{"formula": "isolated system of one neutral helium atom and one neutral molybdenum atom", "case": "lowest electronic state found", "xc": "scalar-relativistic r²SCAN", "energy spacing of the two most stable electronic configurations identified at an interatomic distance of 0.07 Å [eV]": 0.29, "energy spacing of the two most stable electronic configurations identified at an interatomic distance of 0.1 Å [eV]": 0.49, "energy spacing of the two most stable electronic configurations identified at an interatomic distance of 0.125 Å [eV]": 0.56, "energy spacing of the two most stable electronic configurations identified at an interatomic distance of 0.15 Å [eV]": 0.58, "energy spacing of the two most stable electronic configurations identified at an interatomic distance of 0.2 Å [eV]": 0.63, "energy spacing of the two most stable electronic configurations identified at an interatomic distance of 0.25 Å [eV]": 0.60}
{"formula": "isolated system of one neutral antimony atom and one neutral barium atom", "case": "lowest electronic state found", "xc": "scalar-relativistic r²SCAN", "energy spacing of the two most stable electronic configurations identified at an interatomic distance of 2.6 Å [eV]": 0.48}
{"formula": "isolated system of one neutral tungsten atom and one neutral rhenium atom", "case": "lowest electronic state found", "xc": "scalar-relativistic r²SCAN", "energy spacing of the two most stable electronic configurations identified at an interatomic distance of 0.45 Å [eV]": 0.59, "energy spacing of the two most stable electronic configurations identified at an interatomic distance of 0.5 Å [eV]": 0.08, "energy spacing of the two most stable electronic configurations identified at an interatomic distance of 0.6 Å [eV]": 0.74, "energy spacing of the two most stable electronic configurations identified at an interatomic distance of 0.7 Å [eV]": 0.48, "energy spacing of the two most stable electronic configurations identified at an interatomic distance of 0.8 Å [eV]": 0.23, "energy spacing of the two most stable electronic configurations identified at an interatomic distance of 0.9 Å [eV]": 0.05}
{"formula": "isolated system of one neutral arsenic atom and one neutral antimony atom", "case": "lowest electronic state found", "xc": "scalar-relativistic r²SCAN", "energy spacing of the two most stable electronic configurations identified at an interatomic distance of 0.3 Å [eV]": 0.29, "energy spacing of the two most stable electronic configurations identified at an interatomic distance of 0.4 Å [eV]": 0.22, "energy spacing of the two most stable electronic configurations identified at an interatomic distance of 0.45 Å [eV]": 0.67, "energy spacing of the two most stable electronic configurations identified at an interatomic distance of 0.5 Å [eV]": 0.72, "energy spacing of the two most stable electronic configurations identified at an interatomic distance of 0.6 Å [eV]": 0.09, "energy spacing of the two most stable electronic configurations identified at an interatomic distance of 0.7 Å [eV]": 0.16}
{"formula": "an isolated pair of neutral K and Ru atoms", "case": "lowest electronic state found", "xc": "scalar-relativistic r²SCAN", "energy spacing of the two most stable electronic configurations identified at an interatomic distance of 0.3 Å [eV]": 0.72, "energy spacing of the two most stable electronic configurations identified at an interatomic distance of 0.35 Å [eV]": 0.16, "energy spacing of the two most stable electronic configurations identified at an interatomic distance of 1 Å [eV]": 0.75, "energy spacing of the two most stable electronic configurations identified at an interatomic distance of 1.1 Å [eV]": 0.24, "energy spacing of the two most stable electronic configurations identified at an interatomic distance of 1.2 Å [eV]": 0.72, "energy spacing of the two most stable electronic configurations identified at an interatomic distance of 1.3 Å [eV]": 0.27}
{"formula": "isolated system of one neutral indium atom and one neutral tungsten atom", "case": "lowest electronic state found", "xc": "scalar-relativistic r²SCAN", "energy spacing of the two most stable electronic configurations identified at an interatomic distance of 0.4 Å [eV]": 0.43, "energy spacing of the two most stable electronic configurations identified at an interatomic distance of 0.45 Å [eV]": 0.70, "energy spacing of the two most stable electronic configurations identified at an interatomic distance of 0.5 Å [eV]": 0.76, "energy spacing of the two most stable electronic configurations identified at an interatomic distance of 0.6 Å [eV]": 0.02, "energy spacing of the two most stable electronic configurations identified at an interatomic distance of 0.7 Å [eV]": 0.31, "energy spacing of the two most stable electronic configurations identified at an interatomic distance of 0.8 Å [eV]": 0.28}
{"formula": "isolated system of one neutral phosphorus atom and one neutral rubidium atom", "case": "lowest electronic state found", "xc": "scalar-relativistic r²SCAN", "energy spacing of the two most stable electronic configurations identified at an interatomic distance of 0.25 Å [eV]": 0.39, "energy spacing of the two most stable electronic configurations identified at an interatomic distance of 0.3 Å [eV]": 0.08, "energy spacing of the two most stable electronic configurations identified at an interatomic distance of 0.35 Å [eV]": 0.11, "energy spacing of the two most stable electronic configurations identified at an interatomic distance of 0.5 Å [eV]": 0.18, "energy spacing of the two most stable electronic configurations identified at an interatomic distance of 0.6 Å [eV]": 0.35, "energy spacing of the two most stable electronic configurations identified at an interatomic distance of 0.9 Å [eV]": 0.11}
{"formula": "isolated system of one neutral silver atom and one neutral cadmium atom", "case": "lowest electronic state found", "xc": "scalar-relativistic r²SCAN", "energy spacing of the two most stable electronic configurations identified at an interatomic distance of 0.35 Å [eV]": 0.82, "energy spacing of the two most stable electronic configurations identified at an interatomic distance of 0.4 Å [eV]": 0.35, "energy spacing of the two most stable electronic configurations identified at an interatomic distance of 0.45 Å [eV]": 0.01, "energy spacing of the two most stable electronic configurations identified at an interatomic distance of 0.5 Å [eV]": 0.72, "energy spacing of the two most stable electronic configurations identified at an interatomic distance of 1 Å [eV]": 0.88, "energy spacing of the two most stable electronic configurations identified at an interatomic distance of 1.2 Å [eV]": 0.01}
{"formula": "an isolated pair of neutral I and Lu atoms", "case": "lowest electronic state found", "xc": "scalar-relativistic r²SCAN", "energy spacing of the two most stable electronic configurations identified at an interatomic distance of 1.5 Å [eV]": 0.60, "energy spacing of the two most stable electronic configurations identified at an interatomic distance of 1.6 Å [eV]": 0.18, "energy spacing of the two most stable electronic configurations identified at an interatomic distance of 1.8 Å [eV]": 0.52, "energy spacing of the two most stable electronic configurations identified at an interatomic distance of 2 Å [eV]": 0.78, "energy spacing of the two most stable electronic configurations identified at an interatomic distance of 2.2 Å [eV]": 0.87, "energy spacing of the two most stable electronic configurations identified at an interatomic distance of 2.4 Å [eV]": 0.90}
{"formula": "isolated system of one neutral silver atom and one neutral hafnium atom", "case": "lowest electronic state found", "xc": "scalar-relativistic r²SCAN", "energy spacing of the two most stable electronic configurations identified at an interatomic distance of 0.4 Å [eV]": 0.07, "energy spacing of the two most stable electronic configurations identified at an interatomic distance of 0.45 Å [eV]": 0.71, "energy spacing of the two most stable electronic configurations identified at an interatomic distance of 0.6 Å [eV]": 0.32, "energy spacing of the two most stable electronic configurations identified at an interatomic distance of 0.7 Å [eV]": 0.24, "energy spacing of the two most stable electronic configurations identified at an interatomic distance of 0.8 Å [eV]": 0.18, "energy spacing of the two most stable electronic configurations identified at an interatomic distance of 0.9 Å [eV]": 0.80}
{"formula": "isolated system of one neutral cesium atom and one neutral tantalum atom", "case": "lowest electronic state found", "xc": "scalar-relativistic r²SCAN", "energy spacing of the two most stable electronic configurations identified at an interatomic distance of 1.1 Å [eV]": 0.86, "energy spacing of the two most stable electronic configurations identified at an interatomic distance of 1.2 Å [eV]": 0.57, "energy spacing of the two most stable electronic configurations identified at an interatomic distance of 1.3 Å [eV]": 0.27, "energy spacing of the two most stable electronic configurations identified at an interatomic distance of 1.4 Å [eV]": 0.18, "energy spacing of the two most stable electronic configurations identified at an interatomic distance of 1.5 Å [eV]": 0.76, "energy spacing of the two most stable electronic configurations identified at an interatomic distance of 1.6 Å [eV]": 0.94}
{"formula": "isolated system of one neutral phosphorus atom and one neutral osmium atom", "case": "lowest electronic state found", "xc": "scalar-relativistic r²SCAN", "energy spacing of the two most stable electronic configurations identified at an interatomic distance of 0.9 Å [eV]": 0.32, "energy spacing of the two most stable electronic configurations identified at an interatomic distance of 1 Å [eV]": 0.22, "energy spacing of the two most stable electronic configurations identified at an interatomic distance of 1.1 Å [eV]": 0.82, "energy spacing of the two most stable electronic configurations identified at an interatomic distance of 1.3 Å [eV]": 0.24, "energy spacing of the two most stable electronic configurations identified at an interatomic distance of 1.4 Å [eV]": 0.50, "energy spacing of the two most stable electronic configurations identified at an interatomic distance of 1.8 Å [eV]": 0.81}
{"formula": "isolated system of one neutral fluorine atom and one neutral rhodium atom", "case": "lowest electronic state found", "xc": "scalar-relativistic r²SCAN", "energy spacing of the two most stable electronic configurations identified at an interatomic distance of 1.2 Å [eV]": 0.64, "energy spacing of the two most stable electronic configurations identified at an interatomic distance of 1.3 Å [eV]": 0.31, "energy spacing of the two most stable electronic configurations identified at an interatomic distance of 1.4 Å [eV]": 0.07, "energy spacing of the two most stable electronic configurations identified at an interatomic distance of 1.5 Å [eV]": 0.07, "energy spacing of the two most stable electronic configurations identified at an interatomic distance of 1.6 Å [eV]": 0.14}
{"formula": "isolated system of one neutral zinc atom and one neutral cesium atom", "case": "lowest electronic state found", "xc": "scalar-relativistic r²SCAN", "energy spacing of the two most stable electronic configurations identified at an interatomic distance of 2 Å [eV]": 0.74, "energy spacing of the two most stable electronic configurations identified at an interatomic distance of 2.2 Å [eV]": 0.59, "energy spacing of the two most stable electronic configurations identified at an interatomic distance of 2.4 Å [eV]": 0.44, "energy spacing of the two most stable electronic configurations identified at an interatomic distance of 2.6 Å [eV]": 0.28, "energy spacing of the two most stable electronic configurations identified at an interatomic distance of 2.8 Å [eV]": 0.10, "energy spacing of the two most stable electronic configurations identified at an interatomic distance of 3 Å [eV]": 0.07}
{"formula": "an isolated pair of neutral Si and Ag atoms", "case": "lowest electronic state found", "xc": "scalar-relativistic r²SCAN", "energy spacing of the two most stable electronic configurations identified at an interatomic distance of 0.3 Å [eV]": 0.11, "energy spacing of the two most stable electronic configurations identified at an interatomic distance of 0.35 Å [eV]": 0.01, "energy spacing of the two most stable electronic configurations identified at an interatomic distance of 0.4 Å [eV]": 0.12, "energy spacing of the two most stable electronic configurations identified at an interatomic distance of 0.8 Å [eV]": 0.28, "energy spacing of the two most stable electronic configurations identified at an interatomic distance of 1.2 Å [eV]": 0.73, "energy spacing of the two most stable electronic configurations identified at an interatomic distance of 1.3 Å [eV]": 0.41}
{"formula": "an isolated pair of neutral He and Ga atoms", "case": "lowest electronic state found", "xc": "scalar-relativistic r²SCAN", "energy spacing of the two most stable electronic configurations identified at an interatomic distance of 2.8 Å [eV]": 0.24}
{"formula": "isolated system of one neutral rhodium atom and one neutral iodine atom", "case": "lowest electronic state found", "xc": "scalar-relativistic r²SCAN", "energy spacing of the two most stable electronic configurations identified at an interatomic distance of 1.4 Å [eV]": 0.80, "energy spacing of the two most stable electronic configurations identified at an interatomic distance of 1.5 Å [eV]": 0.97, "energy spacing of the two most stable electronic configurations identified at an interatomic distance of 1.6 Å [eV]": 0.98, "energy spacing of the two most stable electronic configurations identified at an interatomic distance of 1.8 Å [eV]": 0.66, "energy spacing of the two most stable electronic configurations identified at an interatomic distance of 2 Å [eV]": 0.22, "energy spacing of the two most stable electronic configurations identified at an interatomic distance of 2.2 Å [eV]": 0.04}
{"formula": "an isolated pair of neutral Ga and In atoms", "case": "lowest electronic state found", "xc": "scalar-relativistic r²SCAN", "energy spacing of the two most stable electronic configurations identified at an interatomic distance of 0.35 Å [eV]": 0.85, "energy spacing of the two most stable electronic configurations identified at an interatomic distance of 0.4 Å [eV]": 0.09, "energy spacing of the two most stable electronic configurations identified at an interatomic distance of 0.9 Å [eV]": 0.88, "energy spacing of the two most stable electronic configurations identified at an interatomic distance of 1 Å [eV]": 0.49, "energy spacing of the two most stable electronic configurations identified at an interatomic distance of 1.1 Å [eV]": 0.22, "energy spacing of the two most stable electronic configurations identified at an interatomic distance of 1.2 Å [eV]": 0.66}
{"formula": "isolated system of one neutral manganese atom and one neutral germanium atom", "case": "lowest electronic state found", "xc": "scalar-relativistic r²SCAN", "energy spacing of the two most stable electronic configurations identified at an interatomic distance of 0.3 Å [eV]": 0.57, "energy spacing of the two most stable electronic configurations identified at an interatomic distance of 0.8 Å [eV]": 0.86, "energy spacing of the two most stable electronic configurations identified at an interatomic distance of 0.9 Å [eV]": 0.48, "energy spacing of the two most stable electronic configurations identified at an interatomic distance of 1 Å [eV]": 0.57, "energy spacing of the two most stable electronic configurations identified at an interatomic distance of 1.1 Å [eV]": 0.05, "energy spacing of the two most stable electronic configurations identified at an interatomic distance of 1.2 Å [eV]": 0.62}
{"formula": "an isolated pair of neutral Sb and La atoms", "case": "lowest electronic state found", "xc": "scalar-relativistic r²SCAN", "energy spacing of the two most stable electronic configurations identified at an interatomic distance of 0.35 Å [eV]": 0.21, "energy spacing of the two most stable electronic configurations identified at an interatomic distance of 0.6 Å [eV]": 0.04, "energy spacing of the two most stable electronic configurations identified at an interatomic distance of 0.7 Å [eV]": 0.04, "energy spacing of the two most stable electronic configurations identified at an interatomic distance of 0.8 Å [eV]": 0.02, "energy spacing of the two most stable electronic configurations identified at an interatomic distance of 0.9 Å [eV]": 0.42, "energy spacing of the two most stable electronic configurations identified at an interatomic distance of 1 Å [eV]": 0.44}
{"formula": "isolated system of one neutral ruthenium atom and one neutral xenon atom", "case": "lowest electronic state found", "xc": "scalar-relativistic r²SCAN", "energy spacing of the two most stable electronic configurations identified at an interatomic distance of 0.35 Å [eV]": 0.92, "energy spacing of the two most stable electronic configurations identified at an interatomic distance of 0.4 Å [eV]": 0.98, "energy spacing of the two most stable electronic configurations identified at an interatomic distance of 0.5 Å [eV]": 0.68, "energy spacing of the two most stable electronic configurations identified at an interatomic distance of 0.6 Å [eV]": 0.15, "energy spacing of the two most stable electronic configurations identified at an interatomic distance of 0.7 Å [eV]": 0.17, "energy spacing of the two most stable electronic configurations identified at an interatomic distance of 1.2 Å [eV]": 0.34}
{"formula": "isolated system of one neutral manganese atom and one neutral indium atom", "case": "lowest electronic state found", "xc": "scalar-relativistic r²SCAN", "energy spacing of the two most stable electronic configurations identified at an interatomic distance of 2.6 Å [eV]": 0.41}
{"formula": "an isolated pair of neutral B and V atoms", "case": "lowest electronic state found", "xc": "scalar-relativistic r²SCAN", "energy spacing of the two most stable electronic configurations identified at an interatomic distance of 1.3 Å [eV]": 0.70, "energy spacing of the two most stable electronic configurations identified at an interatomic distance of 1.4 Å [eV]": 0.79, "energy spacing of the two most stable electronic configurations identified at an interatomic distance of 1.5 Å [eV]": 0.55, "energy spacing of the two most stable electronic configurations identified at an interatomic distance of 1.6 Å [eV]": 0.03}
{"formula": "isolated system of one neutral silver atom and one neutral tin atom", "case": "lowest electronic state found", "xc": "scalar-relativistic r²SCAN", "energy spacing of the two most stable electronic configurations identified at an interatomic distance of 2.2 Å [eV]": 0.65, "energy spacing of the two most stable electronic configurations identified at an interatomic distance of 2.4 Å [eV]": 0.72}
{"formula": "isolated system of one neutral nitrogen atom and one neutral silver atom", "case": "lowest electronic state found", "xc": "scalar-relativistic r²SCAN", "energy spacing of the two most stable electronic configurations identified at an interatomic distance of 1.4 Å [eV]": 0.92}
{"formula": "isolated system of one neutral aluminum atom and one neutral zirconium atom", "case": "lowest electronic state found", "xc": "scalar-relativistic r²SCAN", "energy spacing of the two most stable electronic configurations identified at an interatomic distance of 1.6 Å [eV]": 0.13, "energy spacing of the two most stable electronic configurations identified at an interatomic distance of 1.8 Å [eV]": 0.43, "energy spacing of the two most stable electronic configurations identified at an interatomic distance of 2 Å [eV]": 0.04, "energy spacing of the two most stable electronic configurations identified at an interatomic distance of 2.2 Å [eV]": 0.32, "energy spacing of the two most stable electronic configurations identified at an interatomic distance of 2.4 Å [eV]": 0.56}
{"formula": "isolated system of one neutral nickel atom and one neutral antimony atom", "case": "lowest electronic state found", "xc": "scalar-relativistic r²SCAN", "energy spacing of the two most stable electronic configurations identified at an interatomic distance of 0.3 Å [eV]": 0.52, "energy spacing of the two most stable electronic configurations identified at an interatomic distance of 0.7 Å [eV]": 0.48, "energy spacing of the two most stable electronic configurations identified at an interatomic distance of 0.9 Å [eV]": 0.52, "energy spacing of the two most stable electronic configurations identified at an interatomic distance of 1.1 Å [eV]": 0.35, "energy spacing of the two most stable electronic configurations identified at an interatomic distance of 1.2 Å [eV]": 0.40, "energy spacing of the two most stable electronic configurations identified at an interatomic distance of 1.4 Å [eV]": 0.42}
{"formula": "isolated system of one neutral arsenic atom and one neutral lead atom", "case": "lowest electronic state found", "xc": "scalar-relativistic r²SCAN", "energy spacing of the two most stable electronic configurations identified at an interatomic distance of 0.35 Å [eV]": 0.32, "energy spacing of the two most stable electronic configurations identified at an interatomic distance of 0.4 Å [eV]": 0.14, "energy spacing of the two most stable electronic configurations identified at an interatomic distance of 0.45 Å [eV]": 0.63, "energy spacing of the two most stable electronic configurations identified at an interatomic distance of 0.5 Å [eV]": 0.13, "energy spacing of the two most stable electronic configurations identified at an interatomic distance of 0.7 Å [eV]": 0.91, "energy spacing of the two most stable electronic configurations identified at an interatomic distance of 2 Å [eV]": 0.88}
{"formula": "isolated system of one neutral antimony atom and one neutral hafnium atom", "case": "lowest electronic state found", "xc": "scalar-relativistic r²SCAN", "energy spacing of the two most stable electronic configurations identified at an interatomic distance of 0.4 Å [eV]": 0.23, "energy spacing of the two most stable electronic configurations identified at an interatomic distance of 0.6 Å [eV]": 0.30, "energy spacing of the two most stable electronic configurations identified at an interatomic distance of 0.7 Å [eV]": 0.93, "energy spacing of the two most stable electronic configurations identified at an interatomic distance of 0.8 Å [eV]": 0.01, "energy spacing of the two most stable electronic configurations identified at an interatomic distance of 0.9 Å [eV]": 0.85, "energy spacing of the two most stable electronic configurations identified at an interatomic distance of 1 Å [eV]": 0.47}
{"formula": "isolated system of one neutral lithium atom and one neutral platinum atom", "case": "lowest electronic state found", "xc": "scalar-relativistic r²SCAN", "energy spacing of the two most stable electronic configurations identified at an interatomic distance of 1.5 Å [eV]": 0.44, "energy spacing of the two most stable electronic configurations identified at an interatomic distance of 1.6 Å [eV]": 0.06, "energy spacing of the two most stable electronic configurations identified at an interatomic distance of 1.8 Å [eV]": 0.32}
{"formula": "isolated system of one neutral titanium atom and one neutral barium atom", "case": "lowest electronic state found", "xc": "scalar-relativistic r²SCAN", "energy spacing of the two most stable electronic configurations identified at an interatomic distance of 1.2 Å [eV]": 0.17, "energy spacing of the two most stable electronic configurations identified at an interatomic distance of 1.3 Å [eV]": 0.33, "energy spacing of the two most stable electronic configurations identified at an interatomic distance of 1.4 Å [eV]": 0.92, "energy spacing of the two most stable electronic configurations identified at an interatomic distance of 1.5 Å [eV]": 0.72, "energy spacing of the two most stable electronic configurations identified at an interatomic distance of 1.6 Å [eV]": 0.56, "energy spacing of the two most stable electronic configurations identified at an interatomic distance of 1.8 Å [eV]": 0.32}
{"formula": "isolated system of one neutral helium atom and one neutral argon atom", "case": "lowest electronic state found", "xc": "scalar-relativistic r²SCAN", "energy spacing of the two most stable electronic configurations identified at an interatomic distance of 0.05 Å [eV]": 0.86, "energy spacing of the two most stable electronic configurations identified at an interatomic distance of 0.07 Å [eV]": 0.68, "energy spacing of the two most stable electronic configurations identified at an interatomic distance of 0.1 Å [eV]": 0.35, "energy spacing of the two most stable electronic configurations identified at an interatomic distance of 0.125 Å [eV]": 0.57, "energy spacing of the two most stable electronic configurations identified at an interatomic distance of 0.25 Å [eV]": 0.98, "energy spacing of the two most stable electronic configurations identified at an interatomic distance of 0.7 Å [eV]": 0.96}